First-principles data

crystal & symmetry & system & functional & remark & result \\
\hline
TiB2 & P6/mmm & Ga migration by the interstitial mechanism & r²SCAN & not checked against measurements; may not be converged with the cell's size & solution energy at the highest saddle (against bulk Ga) 12.35 eV \\
titanium disilicide (TiSi2) & Cmcm, orthorhombic & interstitial cobalt diffusion, lattice constants a < c < b & r²SCAN & - & Bader charge of Co (in the lowest state) -2.06 e; magnetic moment of Co (in the lowest state) 0 μB; relaxation volume (in the lowest state) 13.2 Å³; shortest Co-Si distance (in the lowest state) 2.10 Å \\
zinc(II) selenide (ZnSe) & - & Mn_i & HSE06 & a lower state may be missing; this method missed its lab check on levels & emission width at 300 K (hole capture at charge +1) 0.54 eV \\
the gas-phase ligand exchange WBr5 + SiH(CH3)3 → WHBr4 + SiBr(CH3)3 & - & - & r²SCAN-D4//ωB97X-D3(BJ) & not checked against measurements; strong spin-orbit coupling is left out & reaction enthalpy at 298 K -30.7 kJ/mol \\
sapphire (aluminium oxide) & - & Li_Al, charge -1, spin 1/2, about C1 symmetry, nucleus: Al with 6 O at 1.83 to 1.97 Å, 1.87 Å from the atom with the most spin & HSE06 & - & quadrupole coupling eQVzz/h of ²⁷Al -2.26 MHz; field-gradient asymmetry η 0.24; net spin on the atom (in its Voronoi cell) -0.007 electrons; net s spin on the atom (in its PAW sphere) -0.003 electrons; net p spin on the atom (in its PAW sphere) -0.005 electrons; net d spin on the atom (in its PAW sphere) -0.001 electrons \\
SiH2I2* scission to SiHI2* + H* over Ni-terminated δ-phase Ni2Si (100) (lattice axes b < a < c) carrying 5.7 preadsorbed CO per nm² & - & 1.05 nm² surface supercell & optB88-vdW//rev-vdW-DF2 & the same calculation in rev-vdW-DF2 missed its lab check on clean surfaces' barriers; the layer rearranges into a higher form than its reference, and a lower one may exist; no saddle was found on the path & energy of the proposed path's top above the separately adsorbed products 0.22 eV; energy of the proposed path's top relative to the gas-phase reactant -1.66 eV; energy of the proposed path's top less that on the clean surface, both relative to the gas 0.62 eV \\
individual Y atom on the (0001) surface of Ru & - & - & RPBE & the same calculation in r2SCAN+rVV10 missed its lab check on metal adatoms & adsorption energy from the free atom (negative if bound) -5.282 eV \\
polar orthorhombic (Pca21) ZrO2 with Eu on 12.5% of the cation sites and compensating vacancies on 3.12% of the O sites & - & stress-free, one quasi-random Zr28Eu4O62 cell & HSE06 & a more distorted form of the stress-free polar phase is lower & mean static permittivity (at fixed strain) 26.1; static permittivity along the long axis a (at fixed strain) 20.8; static permittivity along b (at fixed strain) 26.3; static permittivity along the polar axis c (at fixed strain) 31.3 \\
In-Ga-O in the amorphous phase (In:Ga at. ratio 1:2) & - & O atom (bonded to 3 Ga; 2.57 Å from the defect) at interstitial H (charge -1; as a hydroxyl; nearest metals Ga at 2.5 Å, Ga at 2.6 Å, In at 2.6 Å, Ga at 2.8 Å and In at 2.8 Å) & LAK on r²SCAN geometries & such values missed their lab check; a learned potential made the glass; metals trap two of the electrons, and in HSE06 such forms are almost never as stable as charge +1; includes a lasting rearrangement of the glass & quadrupole coupling C_Q of ¹⁷O 3.89 MHz \\
aluminum–oxygen bond rupture by the combined action of HF and H3O⁺ in water for the Al(OH)2(H2O)–OSi(OH)3 cluster representing aluminum silicate & - & with 3 extra waters treated explicitly, 1 mol L⁻¹ preassembled etchant, metal first coordinates the incoming group & r²SCAN-D4/SMD//B3LYP-D4 & this method missed its lab check; includes the metal's uptake of water; the metal may hold too few waters; forms with a further bridge, which can be much lower, were left out & Gibbs energy of the reactant complex relative to the separated reactants (25 °C) -65.0 kJ/mol; Gibbs energy of the third transition state relative to the separated reactants (Al-O breaks, 25 °C) -34.5 kJ/mol \\
zinc-blende SiGe & F-43m & Ga on Si's site next to a vacancy of Ge, an ordered alloy, net spin 1 μB at charge 0 and 2 μB at charge -1 & HSE06 & the same atoms are lower as another defect; the spin is unsure & mass-weighted displacement ΔQ between the charge states (0/-1) 4.30 amu^½ Å; largest displacement of an atom between the charge states (0/-1) 0.25 Å \\
amorphous phase of In-Ga-Zn-O with 3:2:1 cation stoichiometry & - & O atom (bonded to 2 In, 1 Ga and 1 Zn at 1.88 to 2.65 Å), no defects, quench #6 & r²SCAN & such values missed their lab check; a learned potential made the glass & quadrupole coupling C_Q of ¹⁷O 4.55 MHz; field-gradient asymmetry η 0.52 \\
SiH3OC(CH3)(CHC(CH3)(O)) adsorbed on Ni/Si-terminated NiSi(010) (axes b < a < c) & - & - & r²SCAN+rVV10//rev-vdW-DF2 & the same calculation in rev-vdW-DF2 missed its lab check; a lower, chelated state may have been missed & adsorption energy (negative if bound) -3.73 eV; formation energy (against CH4(g), H2O(g), SiH4(g) and H2(g)) 2.11 eV \\
Ge dangling bond bonded to two Si atoms and one Ge atom near the interface between SiO2 and fully relaxed Si0.75Ge0.25(001) & - & 0.9 Å into the Si0.75Ge0.25 from interface 1, total charge 0, reaction: Ge• + NH3 → Ge-NH2 + H & HISS & one path at one site in one model; the bonds that change differ from those named; the released atom ends up bonded, not free; not checked against measurements & energy of the transition state relative to the neutral dangling bond alone and NH3 in the gas 1.36 eV; energy of the final state relative to the neutral dangling bond alone and NH3 in the gas 1.24 eV \\
zircon-type ZrSiO4 & - & H_i–V_Zr complex, charge -1, C1 symmetry, local vibrational mode: the 2nd highest of 3, mainly a stretch of Si-O, in a phonon gap & r²SCAN & its lab check passed, but had no case like this & harmonic wavenumber 766 cm-1; harmonic wavenumber (¹⁸O in place of ¹⁶O at the defect's O) 741 cm-1; harmonic wavenumber (³⁰Si in place of ²⁸Si at a Si 1.71 Å from the defect's O) 759 cm-1 \\
amorphous phase of In-Ga-Zn-O with 1:2:1 cation stoichiometry & - & O atom (bonded to 1 In, 2 Ga and 1 Zn; 3.61 Å from the defect) at interstitial H (charge -1; as H on metal; nearest metals Zn at 1.7 Å, Ga at 1.9 Å, Zn at 2.4 Å, Ga at 2.5 Å and In at 3.4 Å) & r²SCAN & such values missed their lab check; a learned potential made the glass; usually not the lowest form at this charge & quadrupole coupling C_Q of ¹⁷O -2.44 MHz; field-gradient asymmetry η 0.55 \\